monoclinic In₃Se₂S₂ (C2/m, #12) by DFT-r2SCAN => electrical resistivity of a square nanowire 8 nm wide at 300 K (r2SCAN, with any SOC correction) 83.5 μΩ-cm, r2SCAN Drude scattering time τ of electrons at 300 K, including any SOC correction 5.2 fs, phonon contribution to the resistivity at 77 K from Ziman's formula with the r2SCAN functional and any spin-orbit coupling (SOC) correction 15.64 μΩ-cm, intraband plasma energy at the r2SCAN level 3.38 eV, (1/ρ)(dρ/dT) of the phonon-limited resistivity at 300 K in r2SCAN with any SOC correction 0.351 % per K, r2SCAN electrical resistivity anisotropy ratio (max/min, including any SOC correction) 4.68
hexagonal Sc₂Si₂Se (P6̄m2, #187), spin-orbit: if heavy by DFT-r2SCAN => electrical resistivity of a square nanowire 8 nm wide at 300 K (r2SCAN, with any SOC correction) 24.3 μΩ-cm
Pd2AgZn (I4/mmm), spin-orbit: if heavy by DFT-r2SCAN (remark: relaxed again into space group Fm-3m) => electrical resistivity of a square nanowire 8 nm wide at 300 K (r2SCAN, with any SOC correction) 25.9 μΩ-cm
trigonal Sr₆Ca₂YO₉ (strontium calcium yttrium oxide) (P3̄1m, #162), spin-orbit: if heavy by DFT-r2SCAN => electrical resistivity of a square nanowire 8 nm wide at 300 K (r2SCAN, with any SOC correction) 78.9 μΩ-cm
hexagonal La₂ZnGeC₆ (P6̄m2, #187), spin-orbit: if heavy by DFT-r2SCAN => electrical resistivity of a square nanowire 8 nm wide at 300 K (r2SCAN, with any SOC correction) 40.1 μΩ-cm
rhombohedral MoRu₃Si₄ (molybdenum ruthenium silicide) (R3, #146), spin-orbit: if heavy by DFT-r2SCAN => electrical resistivity of a square nanowire 8 nm wide at 300 K (r2SCAN, with any SOC correction) 124.9 μΩ-cm
rhombohedral Sc₃Se₄ (scandium selenide) (R3̄m, #166), spin-orbit: if heavy by DFT-r2SCAN => electrical resistivity of a square nanowire 8 nm wide at 300 K (r2SCAN, with any SOC correction) 100.9 μΩ-cm
rhombohedral Ti₄C₃N (R3̄m, #166) by DFT-r2SCAN => electrical resistivity of a square nanowire 8 nm wide at 300 K (r2SCAN, with any SOC correction) 30.3 μΩ-cm, r2SCAN Drude scattering time τ of electrons at 300 K, including any SOC correction 18.1 fs, phonon contribution to the resistivity at 77 K from Ziman's formula with the r2SCAN functional and any spin-orbit coupling (SOC) correction 0.58 μΩ-cm, r²SCAN intraband plasma frequency with spin-orbit coupling correction, if any 4.42 eV, (1/ρ)(dρ/dT) of the phonon-limited resistivity at 300 K in r2SCAN with any SOC correction 0.522 % per K, ratio of the largest to the smallest principal resistivity 1.67